Calculated properties

r2SCAN meta-GGA gives an oxygen interstitial (O_i) in α-alumina (total magnetic moment 2 μB for q = +2 and 1 μB for q = +1) (remark: the same atoms are lower as another defect; the spin is unsure; one charge would lose its carrier to a band; this method missed its lab check) a (2+/+) level relative to the valence band maximum of -0.34 eV and a (2+/+) level's depth below the conduction band minimum of 7.49 eV. ωB97M-V/SMD//B3LYP-D4 gives the first intermediate in the aqueous cleavage of the Ge-Si bond of Ge(SiH3)(OH)2-SiH3 (a cluster model of SiGe) by water (helped by NH3) (3 further explicit waters, etchant at 1 mol/L, associative path; at this point: adduct) a Wiberg bond order (WBO) of the germanium–silicon bond to the leaving group of 0.93, an IAO-derived charge of the germanium center of 0.87 e and a charge of the departing Si atom in the intrinsic atomic orbital basis of 0.39 e. optB88-vdW//PBE0-D3(BJ) predicts that the gas-phase reaction CH2CHNH2 → CH2CHNH + H has an enthalpy of reaction at 298 K of 362.0 kJ mol⁻¹. rev-vdW-DF2 gives MoOBr adsorbed on Si-terminated t-MoSi2(112) (remark: this method missed its lab check) an adsorption energy E_ads (negative = bound) of -5.78 eV and an E_f (vs. Mo(s), HBr(g), H2O(g), H2(g)) of -2.39 eV. r2SCAN meta-GGA gives an O atom (bonded to 1 In, 1 Ga and 1 Zn; 2.52 Å from the defect) at interstitial H (charge -1; as H on metal; nearest metals Ga at 1.6 Å, Ga at 1.8 Å, Ga at 2.6 Å, Zn at 2.7 Å and Zn at 3.4 Å) in amorphous InGaZnO4 of low density (5.24 g/cm³) (remark: such values missed their lab check; a learned potential made the glass; usually not the lowest form at this charge) a ¹⁷O quadrupole coupling C_Q (eQV_zz/h) of 4.49 MHz and a quadrupolar asymmetry parameter ηQ of 0.20. B2GP-PLYP-D3(BJ)//ωB97X-D3(BJ) predicts that gaseous NH2 (name: amino radical) has an adiabatic ionization energy of 11.08 eV. HSE06 (relaxed in HSE06) gives interstitial H in amorphous In-Ga-Zn oxide (In:Ga:Zn = 4:2:3) (168-atom sample no. 5) (remark: a learned potential made the glass; the activation energy is too high, to judge by measurements; the highest saddle's energy is only estimated) a long-range migration barrier from the lowest-energy site, charge state +1 of 1.56 eV. optB88-vdW//rev-vdW-DF2 gives CH3N(CH2)CH3(ads) on IrAl(110) with Al/Ir termination (remark: the same calculation in rev-vdW-DF2 missed its lab check) a formation energy relative to CH4(g), NH3(g) and H2(g) of 1.79 eV. PBE0-D3(BJ)/SMD//B3LYP-D4 gives the aqueous Ge(OSiH3)3-SiH3 + HO2⁻ reaction (oxidation at the Ge–Si bond, cluster model of SiGe under native oxide) (3 extra explicit H2O, [etchant] = 1 M, multistep oxidation pathway) (remark: this method missed its lab check; the change with temperature is unreliable; another path, with a much lower barrier, may be taken instead; ωB97M-V's barriers for Ge and SiGe are far above those from measured etch rates) a common logarithm of the transition-state theory (TST) rate per bond per second in 1 molar etchant at 80 °C of 7.1. r²SCAN on r²SCAN+rVV10 geometries gives a C atom (in C3H7Cl2Si; bonded to 2 H and 2 C) of reacted Si(nPr)Cl3 (split into C3H7Cl2Si (on O) and Cl (on Mo)) on Mo(110) slab with a p(2×1) array of O adatoms in threefold-coordinated hollows (½ monolayer) (coverage = 0.89/nm2) (remark: other products may be lower) a ground-state Bader charge of C of 0.01 e, a QTAIM charge of C in the presence of the core hole, including the hole's charge of -1.06 e and a core-hole-induced increase in the adsorbate's Bader electron count (overestimates CT) of 0.31. HSE06 (partly with r²SCAN force constants) + T-matrix and Boltzmann transport gives lithium incorporated on the silicon sublattice (LiSi) in 4H-silicon carbide (4H polytype, quasicubic silicon site, -3 charge state, defect density 1 × 10²⁰ cm⁻³, without phonon-electron scattering) (remark: the same calculation in r2SCAN missed its lab check on dopants that give free carriers; the defect's scattering is probably a little low) a mean defect-induced phonon scattering rate at 2 THz of 0.18 ns⁻¹, a mean defect-induced phonon scattering rate at 3 THz of 0.89 ns⁻¹, a mean defect-induced phonon scattering rate at 4 THz of 2.7 ns⁻¹, a mean defect-induced phonon scattering rate at 6 THz of 14 ns⁻¹, a mean defect-induced phonon scattering rate at 8 THz of 62 ns⁻¹ and a mean defect-induced phonon scattering rate at 12 THz of 69 ns⁻¹. r²SCAN-D4//ωB97X-D3(BJ) predicts that CaH → Ca + H (gas phase) (remark: not checked against measurements) has a ΔE_diss(0 K) of 2.06 eV. PBE0-D3(BJ)//ωB97X-D3(BJ) predicts that the reaction PO2Br(g) + e⁻ → PO2⁺(g) + Br(g) + 2e⁻ (remark: not checked against measurements) has a thermochemical threshold at 0 K of 13.78 eV. RPBE gives a silicon-vacancy complex (SiCo–VCo) in hcp cobalt (at the lowest point of the migration energy curve) (remark: a rival form or path lies close; this method missed its lab check) a trace of the relaxation volume tensor of -3.3 Å^3. r²SCAN with HSE06 band edges predicts that selenium incorporated on the germanium sublattice (SeGe) in GeSi3 (space group P-4m2) (atomically ordered alloy) (remark: a further charge may be stable; this method missed its lab check) has a max. stable charge state q of 2 e and a lowest value of q among the stable charge states of 0.00 e. scalar-relativistic ωB97M-V predicts that a two-atom system of uncharged H and Ta in free space (lowest state found, referenced to the free atoms) (remark: not checked against measurements) has a pair interaction energy at an interatomic distance of 0.3 Å of 492.7 eV, a pair interaction energy at an interatomic distance of 0.35 Å of 337.5 eV and a pair interaction energy at an interatomic distance of 0.4 Å of 239.5 eV. HSE06 on r²SCAN+rVV10 geometries predicts that a slab model of the orthorhombic Pca21 Hf0.5Zr0.5O2 (010) surface (free-standing, 8 cation layers) (polar axis along c, alternating Hf and Zr planes, 2 H2O adsorbed per 27 Å² surface cell on each side) (remark: not checked against measurements; sensitive to the arrangement of H; the k-mesh can miss a band edge) has a two-surface average ionization energy (IE) of 7.80 eV, an E_vac − E_CBM averaged over both faces of 2.07 eV and a calculated band-gap energy (counting any surface states) of 5.73 eV. RPBE ΔSCF on r²SCAN+rVV10 geometries gives a Cl atom (in CH3Cl2Si; bonded to Si, and to Ir of the surface) of reacted SiMeCl3 (split into CH3Cl2Si (on Ir) and Cl (on Ir)) on bare (111)-oriented iridium surface (coverage = 0.98/nm2) (remark: its lab check passed, but had no case like this; other products may be lower) a Cl 2p3/2 binding energy (referenced to the Fermi level, calibrated to one measured line) of 198.84 eV. r²SCAN-D4/SMD//B3LYP-D4 predicts that the aqueous cleavage of the Si-O bond of Si(CH2SiH3)(OH)2-OSiH3 (a cluster model of a low-k film or a silane's monolayer) by acid hydrolysis with H3O⁺ (associative attack at 1 molar etchant, with 3 more water molecules included explicitly) (remark: this method missed its lab check; the change with temperature is unreliable; probably too high, as the hydronium must stay beside the bond) has a common logarithm of the transition-state theory (TST) rate per bond per second in 1 molar etchant at 80 °C of -3.0 and a common logarithm of the transition-state theory (TST) rate per bond per second in 1 molar etchant at 160 °C of -2.0. RPBE//rev-vdW-DF2 gives the reaction CH2OH* → HCHO* + H* on Si-terminated Mo3Si(110) (remark: not checked against measurements) a reaction energy with each species adsorbed separately of 0.18 eV. CCSD(T)//ωB97X-D3(BJ) predicts that the gas-phase dissociative ionization e⁻ + Si(SiMe3)F2 → SiF2 + SiMe3⁺ + 2 e⁻ (remark: not checked against measurements) has a thermochemical threshold at 0 K of 7.61 eV. rev-vdW-DF2//PBE0-D3(BJ) predicts that the gas-phase reaction AlH3(N(CH3)3) → AlH3 + N(CH3)3 (remark: the same calculation in ωB97M-V missed its lab check) has an enthalpy of reaction at 298 K of 124.7 kJ mol⁻¹. ωB97M-V//ωB97X-D3(BJ) predicts that gaseous HfF3(NHMe2) (name: (dimethylamine)trifluorohafnium) (remark: not checked against measurements) has an EA_ad of 0.52 eV. GGA-PBEsol predicts that a rutile TiO2 supercell (8 formula units) with 2 In and 2 Sb substituting for Ti atoms (lowest-energy configuration found, relaxed at zero stress, space group Cm, ideal rutile axes a ≤ b, single domain, clamped, 0 K) (remark: the same calculation in r2SCAN+rVV10 missed its lab check; functionals disagree on whether it's polar; seems to include a switch that may be irreversible; the cell is polar, so this may be a frozen ferroelectric's response; undoped rutile TiO2 comes out much too soft) has a large-signal permittivity along c over ±1 MV/cm of 266, a field-induced polarisation along c at 1 MV/cm, stiffer sense of 8.61 μC/cm2, an energy storage density at 1 MV/cm in the stiffer direction along the c axis of 2.94 J/cm³, a P_ind (1 MV/cm, c axis, softer polarity) of 38.38 μC/cm2 and an electrostatic energy density stored under a field of 1 MV/cm applied in the softer sense of the c axis of 2.99 J/cm³. LAK on r²SCAN geometries gives a Ga atom (neighbours O at 1.87, 1.87, 1.89 and 2.02 Å; nearest metal Ga at 2.77 Å; 1.95 Å from the defect) at an O vacancy holding one H (charge 0; as H on metal; the missing O was bonded to 4 Ga; nearest metals Ga at 1.6 Å, Ga at 2.0 Å, Ga at 2.2 Å, Ga at 2.2 Å and Ga at 3.3 Å) in amorphous Ga2O3 (remark: a learned potential made the glass; it may ionize in a larger cell; this form is never the stable one in HSE06) a l = 0 component of the spin population in the atom's PAW augmentation sphere of 0.044 electrons, a p-orbital spin population in the atom's PAW sphere of 0.044 electrons and a d-orbital spin population in the atom's PAW sphere of 0.014 electrons. r2SCAN meta-GGA predicts that the Σ13 (320)[001] symmetric tilt grain boundary in rock-salt TaC has a largest cavity radius, center to nearest nucleus of 2.27 Å. RPBE//r²SCAN+rVV10 predicts that the reaction Mg(OiPr)2* → Mg vacancy + Mg(OiPr)2(g) at a top Mg atom (originally bonded to 5 Cl) on MgCl2 surface with (10-14) orientation (surface area of 1.56 nm² per cell) (remark: not checked against measurements) has an E_des of the etch product of 1.98 eV. HSE06 ΔSCF on r²SCAN geometries predicts that the O atom (of those within 4 Å) whose 1s level changes most at an O vacancy holding one H (charge +1) in amorphous In-Ga oxide (In:Ga = 1:1) (remark: not checked against measurements; a learned potential made the glass; some sites include a lasting rearrangement of the glass) has a 1σ scatter in ΔEB(O 1s) over 12 sites of 0.28 eV. harmonic transition-state theory on r²SCAN+rVV10//rev-vdW-DF2 gives HN(CH3)2(ads) → N(CH3)2(ads) + H(ads) on Si-terminated C54-phase TiSi2(111) (remark: the same calculation in rev-vdW-DF2 missed its lab check on barriers) a log₁₀ of the forward rate constant kf (s⁻¹) at 200 °C of 4.2, a log₁₀ of the forward rate constant kf (s⁻¹) at 300 °C of 5.7, a log₁₀ of the forward rate constant kf (s⁻¹) at 400 °C of 6.7, a log10 kb (s⁻¹ per site, unit coverages) at 300 °C of 3.2 and a log10 of the reaction probability per incident gas molecule at 300 °C of -2.7. PBE0-D3(BJ)//ωB97X-D3(BJ) predicts that gaseous OsBr4⁺ (doublet, cation of: osmium tetrabromide) has an electronic energy difference E(quartet) − E(doublet) of 0.16 eV. r²SCAN with HSE06 band edges + a polaron self-interaction correction predicts that ruthenium in an interstitial position (Ru_i) in LiNbO3-type lithium tantalate (optimal growth conditions for doping, Ru at 0 eV on a chemical-potential scale where the pure element is 0) (remark: a lower state may be missing; not checked against measurements) has a defect formation energy ΔHD,q (q = +1, EF = EV) of 0.68 eV. rev-vdW-DF2 predicts that Ti in place of one Si atom 0.4 Å below the Si-terminated TaSi2(10-12) surface has a Δz of Ti from the topmost clean-surface atoms (positive outward) of -0.10 Å, a displacement Δr of Ti from its nominal lattice site of 0.30 Å, a Ti–Si NN distance of 2.60 Å, a Ti–Ta NN distance of 2.75 Å, a Bader effective charge of Ti of 0.85 e and a maximum host-atom displacement of 0.29 Å.